Calculations on TeSe2 [C2] (gap: HSE06, wavelength: 589, thickness: 500) with HSE06 (with r2SCAN's spin-orbit coupling added) yield a calculated band gap with SOC of 0.69 eV and a calculated E_g^dir − E_g (with SOC) of 0.03 eV.
With HSE06 hybrid DFT, we obtain for ordered BaHf0.75Ti0.25O3 [Amm2, orthorhombic] a calculated band gap with SOC of 4.65 eV, a mass density of 7.73 g/cm3 and a formation energy with respect to competing phases of 2 meV/atom.
Calculations on Ag2MgSiTe4 [I-4, tetragonal] (temperature: 600, carriers: electrons, doping: 19) with r2SCAN's bands with HSE06's correction to the gap (with spin-orbit coupling) yield a calculated band gap with SOC of 1.58 eV.
With r2SCAN's bands with HSE06's correction to the gap (with spin-orbit coupling), we obtain for CsGaS2-mC16 (temperature: 600, carriers: electrons, doping: 19) a calculated band gap with SOC of 4.29 eV.
With r2SCAN+U, we obtain for scheelite SrWO4 [I41/a] (temperature: 900, carriers: electrons, doping: 19) a calculated band gap with SOC of 4.98 eV.
With derived from HSE06 and from r2SCAN's bands fitted to HSE06's (with spin-orbit coupling), we obtain for Cd3BeTe4 [I-42m, tetragonal] (temperature: 300, bands: hse06, carriers: electrons, doping: 19) a calculated band gap with SOC of 1.79 eV.
Calculations on Zn2SnO4 [P4122] (temperature: 600, carriers: holes, doping: 19) with r2SCAN's bands with HSE06's correction to the gap (with spin-orbit coupling) yield a calculated band gap with SOC of 3.30 eV.
Calculations on ilmenite-type CuVO3 [R-3, rhombohedral] (temperature: 300, carriers: holes, doping: 19) with r2SCAN+U yield a calculated band gap with SOC of 1.05 eV.